Computed values

crystal; symmetry; functional; Reuss bound on the bulk modulus at T = 300 K calculated with r²SCAN+U [GPa]
manganese fluorosilicate; R-3; r2SCAN+U, Reuss's bound at 300 K; 18.6